4H-silicon carbide in P6<sub>3</sub>mc, P atom occupying a C lattice site adjacent to a vanadium atom occupying a Si lattice site, 4H polytype, charge 0, spin 1, on the quasi-cubic site of C and the quasi-cubic site of Si, about C3v symmetry, nucleus: P with 3 Si at 2.15 to 2.16 Å and 1 V at 2.28 Å, part of the defect, 2.28 Å from the atom with the most spin by hybrid DFT (HSE06) -> Voronoi spin population of the atom 0.018 electrons, local s-channel spin population (PAW-sphere projection) -0.007 electrons, spin-up minus spin-down p occupation in the atom's PAW sphere -0.021 electrons, N<sub>d</sub>↑ − N<sub>d</sub>↓ in the atom's PAW sphere 0.019 electrons